Simulation summary

With DD-RSH-CAM, we obtain for alpha-Ga2O3 a calculated widest band gap in the vicinity of the Fermi level of 6.099 eV and a calculated energy separation between the highest filled and lowest empty states of 6.099 eV. Experiment gives Ga2O3 (R-3c) a band gap of 5.1 eV (α, corundum).
Calculations on Ag3TaSSe3 in #160 with HSE06 yield a calculated widest band gap in the vicinity of the Fermi level of 2.469 eV and a calculated energy separation between the highest filled and lowest empty states of 2.469 eV.